Computed values

When CuZn in Pm-3m (in tension along [100], other stresses relaxed) is calculated with DFT (PBEsol) (remark: not checked against measurements; so low a stress is rough, and there may be a later peak), the engineering tensile strain at the peak stress is 3.8 %. When the band of the Si-O stretch of O bonded to Hf and Si (one mode per cell) at the reacting site after the step Hf-O-H* + Ti(OMe)4 → Hf-O-Ti(OMe)3* + MeOH (earlier: HfCl4 binds at O-H and loses Cl as HCl, then H2O replaces the grafted group's Cl with OH, releasing HCl (three times)) on α-cristobalite SiO2(101) with 4.9 single silanols per nm² (1.6 nm² cell) is calculated with r²SCAN+rVV10 (remark: not checked against measurements; the product may have lower forms), the infrared intensity (per cell, field normal to the surface) is 230 km/mol. When Hf_Si near the o-phase Hf0.5Zr0.5O2(100)/amorphous SiO2 heterointerface (4-coordinated site (all O) in amorphous SiO2, 2.1 Å away from interface 2) is calculated with HSE06 hybrid DFT (remark: one site in one model; shallow levels aren't counted; includes a wider rearrangement of the stack; a more oxidized form may be more stable; its depth differs with its charge), the stable charge with the Fermi level at the VBM of orthorhombic Hf0.5Zr0.5O2 is 4 e and the stable charge with the Fermi level at the CBM of orthorhombic Hf0.5Zr0.5O2 is 0.00 e. When a C atom (bonded to 2 F and C, and to Ta of the surface; C-F 1.38 to 1.42 Å, C-C 1.53 Å, C-surface Ta 2.27 Å) of intact adsorbed hexafluorobutadiene on distorted, bare (100) slab of cubic TaN (θ = 0.65 nm⁻²) is calculated with RPBE ΔSCF on r²SCAN+rVV10 geometries (remark: its lab check passed, but had no case like this; the thin slab distorts; the surface is metastable, as it has a lower form; the slab is probably too thin, so it may be 0.4 eV off; at best metastable, as a reacted form is lower), the core-level C 1s binding energy (from the Fermi level, calibrated to one measured line) is 288.06 eV. We ran ωB97M-V/SMD//B3LYP-D4 on the second intermediate in the aqueous cleavage of the Si-C bond of SiF3-C6H5 (a cluster model of a low-k film, as made or after a plasma) by F⁻ (3 further explicit waters, etchant at 1 mol/L, associative path; at this point: adduct) and found that its Si-C Wiberg bond order (bond to the leaving group) is 0.67, its intrinsic atomic orbital charge on the central Si is 1.89 e, its intrinsic atomic orbital charge on the leaving C is -0.41 e and its Si-O Wiberg bond order (new bond) is 0.33. When a single P-for-S substitution in a freestanding 2H-MoS2 monolayer strained in plane to εxx = εyy = +2% is calculated with r²SCAN+rVV10+SOC (remark: such values missed their lab check), the transition level above valence band (+1/0) is -0.29 eV, the transition level below conduction band (+1/0) is 1.58 eV, the transition level relative to the vacuum level (+1/0) is -6.30 eV, the transition level above valence band (0/-1) is 0.51 eV, the transition level below conduction band (0/-1) is 0.78 eV and the transition level relative to the vacuum level (0/-1) is -5.50 eV. We ran DD-r²SCAN on interstitial B in BN in F-43m (net spin 0 μB at charge +3 and 1 μB at charge +2) (remark: one charge is never the lowest (negative U); one vibration describes it poorly; such values missed their lab check) and found that its Huang Rhys factor (charge +3, from the geometry of charge +2) is 22, its effective phonon energy (charge +3, along the +3/+2 configuration coordinate) is 99 meV, its effective phonon energy (charge +2, along the +3/+2 configuration coordinate) is 78 meV and its emission width at 0 K (hole capture at charge +2) is 0.59 eV. When Mn on Si's site in Ti3SiC2 in P63/mmc is calculated with PBEsol on r²SCAN geometries, the magnetic moment of Mn is 2.70 μB. When the reaction Ge-Se + CH3OH → Ge-OCH3 + H-Se of one molecule with one Ge-Se bond in amorphous GeSe (at one 2.4 Å bond picked as typical, with the attacked Ge bonded to 2 Se and 2 Ge, and the leaving Se to 2 Ge at an angle of 96° to the bond) is calculated with r²SCAN on r²SCAN+rVV10 geometries (remark: the same calculation in r2SCAN+rVV10 missed its lab check on reaction energies; a learned potential made the glass; the search may have missed a lower form), the reaction energy (from the free gas and the empty glass, negative if favourable) is 1.59 eV. We ran HSE06 on r²SCAN geometries on a Zn atom (neighbours O at 1.91, 1.91 and 2.06 Å; H at 1.64 Å; nearest metal Ga at 3.01 Å; 1.64 Å from the defect) at an O vacancy with one H 2.6 Å away (charge -1; as H on metal; the missing O was bonded to 3 In and 1 Zn; the metals nearest to the vacant site are Ga at 1.7 Å, In at 1.7 Å, In at 2.5 Å, In at 2.9 Å and Zn at 3.2 Å) in amorphous In-Ga-Zn oxide (In:Ga:Zn = 4:1:1) (remark: such values missed their lab check; a learned potential made the glass; metals trap two of the electrons, and in HSE06 such forms are almost never as stable as charge +1; the sign means little, as η is near 1) and found that its quadrupole coupling C_Q of ⁶⁷Zn is -19.0 MHz and its field-gradient asymmetry η is 0.94. We ran r²SCAN+rVV10 on the etch step (*Ge)2(*GeH)Ge(OH) + HCl(g) → (*Ge)2GeCl(OH) + *GeH2 (HCl breaking the Ge-Ge dimer bond) on Ge(100)-(2×1), with one OH and one H on each dimer, and every OH on the same side of the row (at the Ge that starts bonded to O at 1.80, Ge at 2.44, Ge at 2.45 and Ge at 2.51 Å, whose 2.51 Å bond breaks, 1.28 nm² cell) (remark: not checked against measurements) and found that its reaction energy (from the separated reactants to the product) is -0.73 eV. When the etch step (*N)2(*NH)SiF + HF(g) + NH3(g) → (*N)(*NH)SiF2 + *NH + NH3(g) (HF breaking the Si-N back bond (to *N), with NH3 as the proton's relay) on β-Si3N4(0001) with F and NH coverages of 6.0 and 6.0 nm⁻² (lateral cell size: 1.50 nm²) is calculated with HSE06-D3(BJ)//r²SCAN+rVV10 with a CCSD(T) cluster correction (remark: r2SCAN+rVV10 missed its lab check on barriers; a better way to the gas may need less), the overall barrier (largest rise from any state to a later one, desorption included) is 1.28 eV. We ran r²SCAN+rVV10 on rescaled r²SCAN geometries on S trapped at a vacancy of Si in ZrSi2 in Cmcm (the lowest of the inequivalent Si sites, S next to 8 Si and 4 Zr, including the vacancy's formation, S taken from H2S with release of H2, removed Si referred to the pure element) (remark: not checked against measurements) and found that its solution energy (without zero-point energy) is 0.42 eV and its solution energy (with zero-point energy from r2SCAN) is 0.32 eV. When Ge on Ga's site with added H near the interface of Al2O3 on cation-terminated In0.5Ga0.5As(001) (3.6 Å inside In0.5Ga0.5As from interface 1, the cation-terminated top In0.5Ga0.5As (001) surface capped by Al2O3) is calculated with HSE06 hybrid DFT (remark: one site in one model; not checked against measurements), the binding energy (positive if bound) relative to a free H atom (charge +1 before and after) is 0.88 eV and the binding energy (positive if bound) relative to a free H atom (charge 0 before and after) is 1.91 eV. When the osmium silicide OsSi in Pm-3m is calculated with PBEsol on rescaled r²SCAN geometries (remark: not checked against measurements), the bulk ballistic conductance per area at 300 K (along [111]) is 0.486 ×10¹⁵ S/m². When the etch step *AsH + HF(g) → F (on 1 Ga) + *AsH-H (HF splitting its H-F bond; once the site has reacted with 1 HF) on clean In0.5Ga0.5As(110) surface (lateral cell size: 1.46 nm²) is calculated with HSE06-D3(BJ)//r²SCAN+rVV10 (remark: not checked against measurements; the alloy is an ordered stand-in), the adsorption energy before reaction (negative if bound) is -0.98 eV and the reaction energy (from the separated reactants to the product) is 0.16 eV. We ran DD-PBE0 on interstitial H in amorphous In-Ta oxide (In:Ta = 5:1) (mean over sites) (remark: a learned potential made the glass; not checked against measurements; single trapped electrons weren't searched, and may be lower in hybrids) and found that its transition level below conduction band (+1/-1, counting only the hydride at -1) is -0.55 eV. When the dissociation of adsorbed HCHO into adsorbed HCO and H on Cl-precovered Ir(111) (7.8 Cl atoms per nm²) (periodic surface cell of 1.03 square nanometres) is calculated with optB88-vdW//rev-vdW-DF2 (remark: the same calculation in rev-vdW-DF2 missed its lab check on clean surfaces' barriers; the layer rearranges into a higher form than its reference, and a lower one may exist; the search may have missed a lower arrangement of the layer; the clean surface's value is doubtful), the energy of the transition state less that on the clean surface, both relative to the gas is 0.85 eV. When antipolar orthorhombic (Pbca) ZrO2 doped with 12.5 cat.% Gd, charge-compensated by oxygen vacancies on 3.12% of the O sites (in-plane cell vectors of the polar phase's (001) plane scaled by -2% biaxial strain, own orientation of lowest energy, one special quasi-random Zr28Gd4O62 cell) is calculated with DFT (PBEsol) (remark: not checked against measurements), the shortest edge of the pseudocubic cell is 4.997 Å, the middle edge of the pseudocubic cell is 5.173 Å and the longest edge of the pseudocubic cell is 5.296 Å. We ran HSE06 on r²SCAN geometries on an In atom (bonded to 5 O; 3.76 Å from the defect) at an O vacancy holding one H (charge +1; as H on metal; the missing O was bonded to 2 In, 1 Ga and 1 Zn; nearest metals Ga at 1.7 Å, In at 2.2 Å, In at 2.3 Å, Zn at 2.7 Å and Ga at 3.2 Å) in a-InGaZnO (In:Ga:Zn = 3:1:1) (remark: such values missed their lab check, which had only other elements; a learned potential made the glass; includes a lasting rearrangement of the glass) and found that its quadrupole coupling C_Q of ¹¹⁵In is 325 MHz. When the aqueous cleavage of the Si-N bond of SiCl(OH)2-NHSiH3 (a cluster model of nitride with leftover Cl) by HF2⁻ with NH4⁺ (3 further explicit waters, etchant at 1 mol/L, its parts already together, associative path) is calculated with ωB97M-V/SMD//B3LYP-D4 (remark: this method missed its lab check), the Gibbs energy of the reactant complex relative to the separated reactants (25 °C) is 15.5 kJ/mol, the Gibbs energy of the first transition state relative to the separated reactants (Si-F forms and H transfer, 25 °C) is 38.6 kJ/mol, the Gibbs energy of the first intermediate relative to the separated reactants (adduct, 25 °C) is 5.4 kJ/mol, the Gibbs energy of the second transition state relative to the separated reactants (2 H transfers, 25 °C) is 21.7 kJ/mol, the Gibbs energy of the second intermediate relative to the separated reactants (adduct, 25 °C) is -7.2 kJ/mol and the Gibbs energy of the third transition state relative to the separated reactants (Si-N breaks, 25 °C) is 3.4 kJ/mol. We ran binary-encounter-Bethe (BEB) theory on Hartree-Fock orbitals with an ωB97M-V threshold on gaseous Ti(NHMe)(NMe2)3 (name: tris(dimethylamido)(methylamido)titanium) (remark: not checked against measurements) and found that its electron-impact ionization rate coefficient (Maxwellian electrons, kT = 2 eV) is 1.1e-15 m³/s, its electron-impact ionization rate coefficient (Maxwellian electrons, kT = 3 eV) is 7.3e-15 m³/s, its electron-impact ionization rate coefficient (Maxwellian electrons, kT = 5 eV) is 4.3e-14 m³/s and its electron-impact ionization rate coefficient (Maxwellian electrons, kT = 10 eV) is 2.2e-13 m³/s. When an In atom (bonded to 6 O; 3.21 Å from the defect) at interstitial H (charge +1; as a hydroxyl; nearest metals Ga at 2.5 Å, In at 2.6 Å, Ga at 2.6 Å, In at 2.6 Å and Ga at 2.7 Å) in a-In-Ga-O (cation ratio In:Ga = 1:5) is calculated with HSE06 on r²SCAN geometries (remark: such values missed their lab check, which had only other elements; a learned potential made the glass), the quadrupole coupling C_Q of ¹¹⁵In is 228 MHz. We ran HSE06 on r²SCAN+rVV10 geometries on B1-phase ZnS with Mg occupying 50% of cation sites (0 GPa, Zn24Mg24S48 quasirandom supercell, single configuration) (remark: this method missed its lab check) and found that its theoretical band gap (counting any defect levels) is 1.8 eV.